BLYP run on Cu, (111) surface plane, t_film = 16.4 Å finished: workfunction = 4.54 eV; vs experiment: work function = 4.94 eV (fcc, single crystal, (111) face, photoemission)
DFT (PBEsol) run on hexagonal GaInO3, (10-10) surface plane, t_film = 8.6 Å finished: theoretical E_g (direct) = 1.353 eV; vs experiment: bulk GaInO3 (β-Ga2O3 type, C2/m): band gap = 3.3 eV (approximate)
SevenNet-l3i5 (machine-learned potential) run on rhombohedral PdCo5 (R32, #155), substitutional Ni on the Co site (Ni_Co) (next to 9 Co and 3 Pd), substitution level 1/20 finished: substitution energy = -0.45 eV
rev-vdW-DF2 run on monoclinic TiHf2Se6 (C2/m, #12), neutral Se self-interstitial (Se_i), 27-atom supercell, elemental reference states finished: defect formation enthalpy ΔH_f = 1.59 eV
DFT (PBEsol) run on Ga2Al3P2As3 (Imm2) (remark: doubtful) finished: effective mass of electrons = 0.36 m_e
HSE06 hybrid DFT run on trigonal Ga2InSbAs2 (P3m1, #156), (11-20) surface plane, t_film = 4.3 Å finished: theoretical electronic band gap = 1.96 eV
DFT (PBEsol) run on Bi4SeTe5, neutral vacant Te site (Va_Te) (site 1 of 3) in a sheet, 20 atoms per supercell finished: distance between the outermost atomic planes = 7.425 Å, avg. 1NN radial relaxation around the defect (+ outward, − inward) = -0.090 Å, largest displacement magnitude among host-lattice atoms = 0.349 Å
r2SCAN meta-GGA run on orthorhombic Zn3MgF8 (Immm, #71), neutral vacant F site (Va_F) (site 1 of 3), 36-atom supercell, elemental reference states finished: defect formation enthalpy ΔH_f = 6.13 eV
MACE-MPA-0 (machine-learned potential) run on antiperovskite Ca3SnO (Pm-3m), neutral O vacancy, 35-atom cell, from the pure elements finished: defect formation enthalpy ΔH_f = 6.86 eV
HSE06@PBE run on trigonal W2TeSe3 (P3m1, #156) finished: theoretical electronic band gap = 1.29 eV
DFT (PBEsol) run on orthorhombic Ag2O3 (Fdd2, #43), (010) surface plane, t_film = 12.8 Å finished: surface energy = 1.16 J/m^2
DFT (PBEsol) run on CoMo, (101)-cut slab, around 8 Å thick, {111} surface in the parent cubic setting, substitutional Ir on the outermost Co sites finished: mean nearest-neighbour distance = 2.568 Å, distance between the outermost atomic planes = 6.449 Å, nearest-neighbour separation between a substitutional atom and the host film = 2.600 Å
DFT (PBEsol) run on MgTe (Fm-3m), (110) surface, 8.4 Å film finished: theoretical electronic band gap = 0.87 eV; vs experiment: bulk MgTe (phase not stated): band gap = 3.5 eV (approximate value)
DFT (PBEsol) run on orthorhombic Mo3WTe8 (Pmm2, #25), neutral Mo self-interstitial (Mo_i), 24-atom supercell, elemental reference states (remark: doubtful: it includes the strain energy of another functional's geometry) finished: defect formation enthalpy ΔH_f = 2.58 eV
DFT (PBE) run on In2GaAlN4 (I-4), neutral O interstitial, 32-atom cell, from the pure elements finished: defect formation enthalpy ΔH_f = 0.93 eV
DFT (PBEsol) run on orthorhombic NiPtSi2 (Pmn2_1, #31), (100) surface plane, t_film = 7.0 Å finished: workfunction = 4.94 eV